Simulation summary

- AlSb [F-43m, No. 216], point defect Co_Al: DD-RSH-CAM (remark: this method missed its lab check) upper limit of the stable charge-state range 0.00 e, lowest thermodynamically stable charge state -1 e
- sinoite (Si2ON2), point defect Cu_i: HSE06 (remark: a lower state may be missing; the carriers may be the host's own; a further charge may be stable; this method missed its lab check) upper limit of the stable charge-state range 1 e, lowest thermodynamically stable charge state -1 e
- Sn_W-V_Se defect pair in a free-standing 2H-WSe2 monolayer: HSE06 largest stable q (signed) 1 e, minimum stable charge state -2 e
- ZrO2 [Pca21], Bi on Zr's site: HSE06 (remark: this method missed its lab check) upper limit of the stable charge-state range 1 e, lowest thermodynamically stable charge state -1 e
- cubic Sc2O3 [Ia-3], P on Sc's site, on the 8a site with 6 O neighbours at a mean 2.12 Å: DD-RSH-CAM (remark: a further charge may be stable) upper limit of the stable charge-state range 2 e, lowest thermodynamically stable charge state 0.00 e
- ferroelectric LiTaO3 [R3c, No. 161], point defect Hf_Li: r²SCAN with HSE06 band edges (remark: a further charge may be stable) upper limit of the stable charge-state range 3 e, lowest thermodynamically stable charge state 2 e
- monoclinic HfO2, point defect W_Hf: DD-RSH-CAM (remark: a further charge may be stable) upper limit of the stable charge-state range 2 e, lowest thermodynamically stable charge state -2 e
- rutile TiO2 [P42/mnm, No. 136], point defect Na_Ti: r²SCAN with HSE06 band edges upper limit of the stable charge-state range 1 e, lowest thermodynamically stable charge state -3 e
- In4AsP3 [P-43m], interstitial B, an ordered alloy: r²SCAN+rVV10 with HSE06 band edges (remark: a charge may not be stable; a lower state may be missing; a further charge may be stable) upper limit of the stable charge-state range 3 e
- corundum (Al2O3), point defect C_O: r²SCAN with HSE06 band edges (remark: a further charge may be stable) upper limit of the stable charge-state range 4 e, lowest thermodynamically stable charge state -2 e
- ordered Ga0.125Al0.875N [Cm, No. 8], point defect B_i, ordered alloy: r²SCAN with HSE06 band edges (remark: a lower state may be missing) upper limit of the stable charge-state range 3 e, lowest thermodynamically stable charge state -1 e
- tetragonal PbTiO3 [P4mm, No. 99], point defect Si_Pb: r²SCAN with HSE06 band edges upper limit of the stable charge-state range 2 e
- zinc-blende Ge0.5Si0.5, point defect Ru_i: r²SCAN with HSE06 band edges (remark: a lower state may be missing) upper limit of the stable charge-state range 1 e, lowest thermodynamically stable charge state 0.00 e
- Si2CN4 [Aea2], interstitial Zn: r²SCAN with HSE06 band edges (remark: a lower state may be missing; a further charge may be stable) upper limit of the stable charge-state range 2 e, lowest thermodynamically stable charge state 0.00 e
- ZnInGaO4 [R3m, No. 160], point defect F_i: r²SCAN with HSE06 band edges (remark: a lower state may be missing; a further charge may be stable) upper limit of the stable charge-state range 0.00 e, lowest thermodynamically stable charge state -1 e
- trigonal LiNbO3, point defect P_O: HSE06 (remark: a further charge may be stable; not checked against measurements) upper limit of the stable charge-state range 5 e, lowest thermodynamically stable charge state -1 e